First-principles data

Task: estimate the r2SCAN on HSE06 geometries result for N on Si's site next to Sn on Si's site in diamond cubic Si (Fd-3m) (charge 0, spin 1/2, about C3v symmetry, nucleus: Si with 4 Si at 2.35 to 2.36 Å, 7.78 Å from the atom with the most spin, mean of 3 alike).
Answer: net unpaired spin inside the atomic Voronoi polyhedron 0.007 electrons